DFT results

compound; symmetry; theory; mixing enthalpy with respect to F-43m ZnTe and F-43m ZnSe [meV/atom]
Zn2TeSe; P-4m2; Stillinger-Weber (force field); 16.90